Simulation summary

HSE06+D3(BJ) predicts that interstitial H near the interface of amorphous HfO2 on monolayer MoS2 (0.2 Å into the amorphous HfO2 from interface 1, bonded to 1 O at charge +1, bonded to 1 Hf at charge -1, Fermi level at the VBM of monolayer MoS2, against H2 molecules) (remark: one site in one model; not checked against measurements) has a formation energy (charge +1) of -2.65 eV and a formation energy (charge -1) of 2.80 eV. RPBE//rev-vdW-DF2 predicts that adsorbed CCCHCO on Ru(101̄1) (remark: the same calculation in rev-vdW-DF2 missed its lab check) has a formation energy (against CH4(g), H2O(g) and H2(g)) of 5.88 eV. rev-vdW-DF2 gives CH₂C* on Si/Ti-terminated Ti₅Si₃(0001) (remark: this method missed its lab check; the program warned about an electronic state) a formation energy (against CH4(g) and H2(g)) of 1.27 eV. optB88-vdW//rev-vdW-DF2 predicts that MoCp(CO)2 adsorbed on Mo(321) (remark: the same calculation in rev-vdW-DF2 missed its lab check) has a formation energy (against Mo(s), CH4(g), H2O(g) and H2(g)) of 4.72 eV. RPBE//rev-vdW-DF2 predicts that CH₂CH adspecies on the Si termination of Mo₅Si₃(110) (remark: the same calculation in rev-vdW-DF2 missed its lab check) has a formation energy (against CH4(g) and H2(g)) of 2.36 eV. r²SCAN+rVV10//rev-vdW-DF2 gives SiHOC(CH3)(CHC(CH3)(O)) adsorbed on Si-terminated MnP-type RhSi(011) (axes b < a < c) (remark: the same calculation in rev-vdW-DF2 missed its lab check) a formation energy (against CH4(g), H2O(g), SiH4(g) and H2(g)) of 2.50 eV. HISS gives an O vacancy near the interface of amorphous Al2O3 on amorphous SiO2 (4.5 Å into the amorphous SiO2 from interface 2, at a site bonded to 2 Si, Fermi level at the VBM of amorphous Al2O3, against O2 molecules) (remark: one site in one model; not converged with the cell's size; not checked against measurements) a formation energy (charge +2) of -1.36 eV. RPBE//rev-vdW-DF2 predicts that NH₂(ads) on IrSi(011) (b < a < c setting) with outermost Si layer (remark: the same calculation in rev-vdW-DF2 missed its lab check) has a formation energy (against NH3(g) and H2(g)) of -0.58 eV.